{"compound": "antipolar orthorhombic (Pbca) Hf0.5Zr0.5O2 with Sr on 6.25% of the cation sites and compensating vacancies on 3.12% of the O sites", "system": "clamped to the polar phase's (001) plane at -2% biaxial strain, in its own lowest orientation, one quasi-random Hf15Zr15Sr2O62 cell", "method": "r2SCAN+rVV10", "effective coordination number (ECN) of Sr": 5.9, "average bond length of Sr [angstrom]": 2.463, "effective coordination number (ECN) of Hf": 6.6, "average bond length of Hf [angstrom]": 2.123, "effective coordination number (ECN) of Zr": 6.5, "average bond length of Zr [angstrom]": 2.142}